Simulation summary

crystal, space group, theory, result
ZrCoP, F-43m, DFT (LDA), mean atomic volume 14.6 A^3/atom
GaIn2BSb4, Pm, vdW-DF-cx, calculated electronic band gap 0.00 eV
AuPdSn2, P-3m1, LAK, density of states N(E) averaged over approximately EF ± 0.2 eV 0.295 states/eV per atom; Fermi velocity averaged over the Fermi surface 11.42 10⁵ m/s
PtNi2GaAl2, "Cmmm, no. 65", PET-OMat-S (machine-learned potential), mean atomic volume 13.2 A^3/atom